With CCSD(T)//PBE0-D3(BJ), we obtain for the gas-phase reaction Sb(vinyl)Cl2 → SbCl2 + vinyl (remark: not checked against measurements) a bond dissociation enthalpy at 298 K of 276.9 kJ/mol.

With ωB97X-D3(BJ), we obtain for gaseous GeH2F⁻ (singlet, anion of: fluorogermyl radical) a Hirshfeld charge on the Ge atom of -0.26 e, a Hirshfeld charge on each H atom of -0.18 e and a Hirshfeld charge on the F atom of -0.39 e.

With RPBE//rev-vdW-DF2, we obtain for the reaction Co(iPr-dad)2(g) + 2 SiH2I2(g) → CoSi2(s) + 2 CH3CH(CH3)NCCHNC(CH3)CH3(g) + 4 H2(g) + 4 I(g) (iPr-dad: 1,4-diisopropyl-1,4-diazabutadiene) (remark: this method missed its lab check, putting depositions too far uphill) an electronic reaction energy of 7.77 eV, a reaction free energy with each gas at 1 bar (200 °C) of 2.96 eV, a reaction free energy with each gas at 1 bar (300 °C) of 2.07 eV and a reaction free energy with each gas at 1 bar (400 °C) of 1.18 eV.

Calculations on SiHCl2 on the silicon-terminated (021) surface of C49-phase TiSi2 (lattice parameters a < c < b) with RPBE//rev-vdW-DF2 (remark: the same calculation in rev-vdW-DF2 missed its lab check) yield a formation energy (against HCl(g), SiH4(g) and H2(g)) of -1.60 eV.

Calculations on carbon (C) [No. 227] (shear plane (111), shear direction [11-2], constant isotropic confining pressure 4 GPa, all other stresses relaxed, stress and strain zeroed after pressurization) with r2SCAN meta-GGA yield a stiffness of the softest long-wavelength acoustic wave (at 28% shear strain) of 105.2 GPa.

Calculations on the Mg–vacancy complex (MgZn–VO) in IGZO (InGaZnO4) [No. 10] (cation-ordered structure, O site coordinated by 3 In + 1 Zn (mean distance 2.12 Å), total magnetic moment 0 μB for q = +2 and 1 μB for q = +1) with HISS (remark: one charge is never the lowest (negative U); the pair isn't bound at some charges; such barriers missed their lab check, and real ones can be far lower) yield a classical capture barrier from the configuration-coordinate curves (hole capture at charge +1) of 1.12 eV.

Calculations on sphalerite-structure Al0.75Sc0.25N:B (4.17 at.% of cations) (stress-free, Al34Sc12B2N48 SQS supercell, one configuration) with r²SCAN+rVV10 yield a volume per cation site of 22.18 Å³.

With harmonic transition-state theory on r²SCAN+rVV10//rev-vdW-DF2, we obtain for the loss of one O atom from adsorbed CH3CO to the Al/Co-terminated CoAl(110) surface, leaving CH3C* and O* (remark: the same calculation in rev-vdW-DF2 missed its lab check on barriers; the slab's lower magnetic state isn't used) a log10 of the forward rate constant in s⁻¹ (200 °C) of 7.8, a log10 of the forward rate constant in s⁻¹ (300 °C) of 8.7, a log10 of the forward rate constant in s⁻¹ (400 °C) of 9.3 and a log10 of the backward rate constant in s⁻¹ (300 °C, per site at unit coverages) of 0.6.